1. U2CaO6 (P-3m1): r2SCAN meta-GGA (remark: the magnetic order is undecided) largest atomic moment 0.82 μB, magnetisation 0.20 T
2. WC-type niobium(III) nitride, element: H: r2SCAN meta-GGA mean binding energy of H in the voids -1.26 eV, swelling on filling with H 16.2 %, H atoms taken up per formula unit 1
3. SnIn4CoLu (P4/mmm): r²SCAN+rVV10 magnetic moment 0.0 μB/atom
4. ZnNiSi2O6 (C2/c): r²SCAN+rVV10 (remark: the magnetic order is undecided) largest atomic moment 1.68 μB, magnetisation 0.22 T, lead of parallel spins over the best other order -1 meV per magnetic atom
5. PtGe64 (R-3m): r²SCAN+rVV10 volume 23 Å³/atom
6. spinel magnesium scandium selenide: r²SCAN+rVV10, without spin-orbit coupling, at 300 K density-of-states mass of the electrons 0.53 mₑ, density-of-states mass of the holes 1.93 mₑ
7. Y2Ge5(112) surface (Pmmn): r2SCAN meta-GGA (remark: on (112), next to Ge and Y) barrier to splitting adsorbed H2 in r2SCAN 0.68 eV, barrier to splitting gaseous H2 in r2SCAN 0.446 eV, energy of H2's fragments side by side in r2SCAN 0.11 eV, transition-state energy for splitting H2 in r2SCAN 0.45 eV
8. MgTi35 (P-6m2): r2SCAN meta-GGA computed band gap 0.0 eV
9. AlCo2Ge(331) surface (Fm-3m): r2SCAN meta-GGA surface energy 1.8 J/m2
10. Sn3Mn2O8 (P63mc): r²SCAN+U density 5.92 g/cm³, energy above competing phases 52 meV/atom
11. stannite Cu2CdGeSe4 (I-42m): r²SCAN+rVV10 magnetic moment 0.0 μB/atom
12. Sr8Ca15ScSb16 (Cm): HSE06 hybrid DFT computed band gap 0.5 eV
13. SiAs4Se8 (F-43m): evGW0 computed band gap 1.1 eV
14. CuHgSe2 (I-42d), (103) surface: r2SCAN meta-GGA work function 5.4 eV
15. AlInRaSe4 (P4/nbm): r²SCAN+rVV10 electrons' least distance to the next band, among the states near their edge 1.80 eV, electron mass in the lightest direction 0.22 mₑ, electron mass in the heaviest direction 0.42 mₑ, distance from the electrons' edge to the other spin's 0.00 eV, electrons' distance to the next band at their edge 2.02 eV, holes' least distance to the next band, among the states near their edge 0.00 eV
16. Y5Sb4Se (Immm): RPBE adsorption energy of N by RPBE 0.47 eV
17. Ca12ZrTi11B24O72 (P-1): r2SCAN meta-GGA density 3.31 g/cm³, energy above competing phases 6 meV/atom, cohesive energy 6.66 eV/atom
18. AlGaSrTe4 (P4/nbm): HSE06 hybrid DFT computed least direct gap 1.56 eV, computed band gap with spin-orbit coupling 1.33 eV
19. Rh3Fe4(40-1) surface (C2/m): r2SCAN meta-GGA work function 4.6 eV
20. MoIn2O6 (P42/mnm): r²SCAN+rVV10 magnetic moment 0.0 μB/atom
21. Nb2AlC MAX phase (P63/mmc), (10-10) surface: r2SCAN meta-GGA adsorption energy of F by r2SCAN -1.86 eV
22. Cr2MnNa2O6 (C2/m): r²SCAN+U computed least direct gap 2.11 eV
23. Tb2Pd5Ge2 (P4/mmm): r2SCAN meta-GGA (remark: 4f moments left out) magnetic moment 0.0 μB/atom
24. Rh3La7(10-10) surface (P63mc): RPBE adsorption energy of CO by RPBE -2.402 eV
25. Ni4Hf3As4(100) surface (Immm), NM calculation: r2SCAN meta-GGA surface energy 1.0 J/m2
26. CaAl2Si2-type Cd2BaAs2 (P-3m1), neutral Cd monovacancy (VCd), in the cadmium-rich limit: r2SCAN meta-GGA formation energy 2.0 eV
27. SmTiNi (P4/nmm), (001) surface: r2SCAN meta-GGA (remark: on (001), N next to Sm, H to Ni and Sm) barrier to splitting adsorbed NH3 in r2SCAN 0.47 eV, transition-state energy for splitting NH3 in r2SCAN -0.244 eV
28. Pd8Se (I4/mmm): r2SCAN meta-GGA formation energy 0.0 eV/atom
29. Al4Ag4Sc3(112) surface (Immm): r2SCAN meta-GGA surface energy 1.3 J/m2
30. ordered CdSn0.5Si0.5P2 (I-4): derived from a search for surface states (r²SCAN) (remark: may differ on a face or cut of like energy) share of the crystal's semilocal gap that the face keeps 69 %
31. Ga4Ba3O9(100) surface (P-1): r2SCAN meta-GGA (remark: with the H2O split) adsorption energy of H2O on a metal or metalloid ion -1.80 eV, adsorption energy of H2O on a metal or metalloid ion less that of NH3 -0.88 eV
32. alpha-gallium mononitride: r²SCAN+rVV10 density 6.13 g/cm³, energy above competing phases -670 meV/atom, cohesive energy 4.60 eV/atom [observed: density = 6.1 g/cm³ (wurtzite, 300 K), cohesive energy = 4.48 eV per atom (wurtzite)]